r2SCAN meta-GGA run on SrPdSi2 in Cmcm finished: plasma frequency = 4.88 eV, rms Fermi velocity = 6.65 ×10⁵ m/s, resistivity times mean free path = 14.5 ×10⁻¹⁶ Ω m², lowest plasma frequency = 3.26 eV, highest plasma frequency = 5.89 eV, resistivity times mean free path along best axis = 10.0 ×10⁻¹⁶ Ω m²
r2SCAN meta-GGA run on Y4Rh3Ir in P4/mmm, #123 finished: plasma frequency = 3.98 eV, rms Fermi velocity = 5.50 ×10⁵ m/s, resistivity times mean free path = 18.9 ×10⁻¹⁶ Ω m², lowest plasma frequency = 3.97 eV, highest plasma frequency = 4.00 eV, resistivity times mean free path along best axis = 18.7 ×10⁻¹⁶ Ω m²
r2SCAN meta-GGA run on K4IO6 in R-3c, #167 finished: plasma frequency = 0.31 eV, rms Fermi velocity = 0.41 ×10⁵ m/s, resistivity times mean free path = 237 ×10⁻¹⁶ Ω m², lowest plasma frequency = 0.26 eV, highest plasma frequency = 0.33 eV, resistivity times mean free path along best axis = 222 ×10⁻¹⁶ Ω m²
r2SCAN meta-GGA run on Na11Zn2O8 in Pmm2, #25 finished: plasma frequency = 0.40 eV, rms Fermi velocity = 0.54 ×10⁵ m/s, resistivity times mean free path = 187 ×10⁻¹⁶ Ω m², lowest plasma frequency = 0.27 eV, highest plasma frequency = 0.46 eV, resistivity times mean free path along best axis = 143 ×10⁻¹⁶ Ω m²